{"compound": "HfNbV2C4", "space_group": "R3m", "system": "Mn substituting for V (site 1 of 4), 25% Mn", "method": "r2SCAN meta-GGA", "remark": "doubtful", "net spin magnetic moment per cell [μB]": 2.053}
{"compound": "EuHBr", "space_group": "P4/nmm", "system": "Na substituting for Eu, 25% Na", "method": "r2SCAN meta-GGA", "net spin magnetic moment per cell [μB]": 20, "maximum atom-resolved spin moment [μB]": 6.567}
{"compound": "hexagonal La2O3", "space_group": "P-3m1", "system": "Eu substituting for La, 1 in 18", "method": "DFT (PBEsol)", "net spin magnetic moment per cell [μB]": 6, "maximum atom-resolved spin moment [μB]": 6.047}
{"compound": "HfZrV4", "space_group": "F-43m", "system": "manganese substitutional on hafnium, 1 in 4", "method": "DFT (PBEsol)", "remark": "doubtful", "net spin magnetic moment per cell [μB]": 0.402}
{"compound": "CrMn2Pt", "space_group": "P4/mmm", "system": "neutral vacancy on the platinum sublattice, 32-atom cell", "method": "r2SCAN meta-GGA", "remark": "doubtful: the cell may not be fully relaxed", "net spin magnetic moment per cell [μB]": 94.03}
{"compound": "wurtzite-derived magnesium germanium nitride", "system": "cobalt substitutional on germanium, 25% Co", "method": "PBEsol+SOC", "net spin magnetic moment per cell [μB]": 1.007, "maximum atom-resolved spin moment [μB]": 0.789, "largest orbital moment magnitude on any atom [μB]": 0.014}
{"compound": "Ag5Cu3", "space_group": "C2/m", "system": "cobalt substitutional on copper (12-fold site), 1 in 9", "method": "r2SCAN meta-GGA", "net spin magnetic moment per cell [μB]": 1.999, "maximum atom-resolved spin moment [μB]": 1.973}
{"compound": "LiAgAl2Se4", "space_group": "I-4", "system": "Sn substituting for Al (site 2 of 2), 1 in 8", "method": "BEEF-vdW", "remark": "doubtful: the moment doesn't fit the electron count, so bands are partly filled on this k-mesh", "net spin magnetic moment per cell [μB]": 0.777, "maximum atom-resolved spin moment [μB]": 0.126}